{"formula": "bcc Sr", "xc": "AM05", "electronic density of states near the Fermi level (within about 0.2 eV) [states/eV per atom]": 0.857, "average band velocity magnitude at E_F [10⁵ m/s]": 3.373}
{"formula": "BiSb5Se3Te6", "sg": "Cm", "xc": "PET-OMat-S+D3(BJ) (machine-learned potential)", "volume [A^3/atom]": 30.3}